Compound & Space group & Theory & Remark & Computed band gap [eV] & observed \\
\hline
IrZnGa2 & #136 & r²SCAN & - & 0.00 & - \\
Ca3RhBi3 & #12 & r²SCAN & - & 0.00 & - \\
KLaSi & Cmcm & r²SCAN & - & 0.00 & - \\
PZT 25/75 & #107 & r2SCAN+rVV10 & - & 2.37 & - \\
PNO5 & #9 & r2SCAN+rVV10 & - & 4.42 & - \\
Pd5CuTe & #123 & r²SCAN & - & 0.00 & - \\
TiCF7 & P1 & r2SCAN+U+rVV10 & - & 4.75 & - \\
CsPaSe3 & Pm-3m & HSEsol & - & 1.59 & - \\
GdNbSiN4 & #40 & r2SCAN+rVV10 & - & 2.09 & - \\
ferrous molybdate & #65 & r2SCAN+U & - & 1.24 & - \\
Na4CaCd3Zr2O10 & P-1 & PBE0 & - & 4.80 & - \\
CsK2As & #225 & HSE06 & - & 1.57 & - \\
Bi3O2SeSCl & #129 & r2SCAN+rVV10 & - & 1.00 & - \\
In4Os3TcO14 & #166 & r²SCAN & - & 0.21 & - \\
Na11Cu7O12 & #8 & r2SCAN+U & - & 1.59 & - \\
Sc2SbNSe3 & #164 & HSE06 & - & 1.20 & - \\
LiBr & P63/mmc & HSE06 & - & 6.29 & LiBr (NaCl structure, Fm-3m): band gap 7.6 eV \\
SrPrMn2As2N & #107 & HSE06 & 4f levels left out & 0.00 & - \\
Ni3CuGe3Si & #6 & PBEsol & - & 0.00 & - \\
CuCd4O(OH)3Cl4 & #156 & HSE06 & - & 1.85 & - \\
Pb2RuO4 & #135 & HSE06 & - & 1.76 & - \\
RuAl2Sn4 & #123 & r²SCAN & - & 0.00 & - \\
TmPtScO5 & #2 & r²SCAN & 4f levels left out & 2.20 & - \\
BiW2O7 & #2 & r2SCAN+U & - & 1.01 & - \\